Computed values

[r²SCAN] Ti2Ta5Mo2Hg2B16 (R-3m): density = 10.77 g/cm³, energy above competing phases = 70 meV/atom, cohesive energy = 6.62 eV/atom, states at Fermi level = 0.27 per eV per atom
[r2SCAN+U] tenorite (cupric oxide): density = 6.22 g/cm³, energy above competing phases = 9 meV/atom [experiment: density = 6.4 g/cm³ (monoclinic, 298 K)]
[r²SCAN] Rb17Na6InAl8F48 (R3m): density = 3.89 g/cm³, energy above competing phases = 29 meV/atom, cohesive energy = 4.55 eV/atom
[r²SCAN] Sr2BeMnO5 (Imma): density = 5.19 g/cm³, energy above competing phases = 100 meV/atom, cohesive energy = 5.48 eV/atom